Calculated properties

r²SCAN gives Cu7Si2 (C2/c, monoclinic) a calculated density of 7.96 g/cm3, an energy above the convex hull of competing phases of 40 meV atom⁻¹, a cohesive energy per atom of 4.10 eV per atom and a DOS at EF of 0.28 per eV per atom.
PBEsol predicts that NaSc27Sb6N24 (P31m) has an E_f of -1.8 eV per atom.
the study of a defect (r2SCAN, against HSE06's band edges) predicts that interstitial Ni in calcite-type AlBO3 (R-3c) has an energy of formation of the defect with the Fermi energy at the gap centre, in the growth limit that favours it of 6.59 eV and an interstitial incorporation energy of nickel from its elemental phase, with the Fermi level at the centre of the band gap of 6.59 eV.
r²SCAN gives HgCd2ZnO4 (Pmn21) a shear elastic modulus of 17 GPa and an E-modulus of 50 GPa.
r2SCAN+U with 0 eV on Mn gives the (1 1 0) surface of MnO6Ti2 (P4_2/mnm, tetragonal) (on: cation, u: Mn 0) (remark: with the H2O split) an energy change upon H2O adsorption on a metal or metalloid ion of -1.74 eV.
r²SCAN gives the (3 3 1) surface of Al7Ti (Fm-3m, cubic) a surface formation energy of 1.1 J/m2.
r²SCAN gives the (0 0 1) surface of H4K2Zn (Pnma, orthorhombic) a surface formation energy of 0.2 J/m2.
HSE06 predicts that Ac3BO6 (Cmc2_1, orthorhombic) has a calculated energy band gap of 3.8 eV.
r²SCAN predicts that CuMnSe2 (I-42d, tetragonal) has a B0 of 63 GPa.
r²SCAN predicts that Ba2NbO6Zr (P-3, trigonal) has a net magnetic moment μ of 0.0 μ_B/atom.
r2SCAN+rVV10 predicts that CrTiMoO8 (P21/m) has a calculated density of 3.57 g/cm3, an energy above the convex hull of competing phases of 19 meV atom⁻¹ and a cohesive energy per atom of 5.69 eV per atom.
r²SCAN gives AgTe2Y (P-42_1m, tetragonal) a net magnetic moment μ of 0.0 μ_B/atom.
a hydrogen-like model (on r2SCAN's band mass) predicts that antisite Zn on the Al sublattice (Zn_Al) in Al2As2BeTe2Zn (P-42_1m, tetragonal) (remark: a hydrogen-like estimate) has an acceptor level position above Ev of 0.09 eV and a trap depth of the deepest defect level, relative to the nearest band edge of 0.09 eV.
r²SCAN predicts that BiK2S2 (P-1, triclinic) has an optical dielectric constant calculated with r2SCAN of 4.37.
HSE06 gives hexagonal DyH3O3 (P6_3/m, hexagonal) (remark: 4f levels left out) a calculated energy band gap of 5.5 eV.
vdW-DF-cx predicts that AsGe (P-6m2, hexagonal) has a net magnetic moment μ of 0.0 μ_B/atom.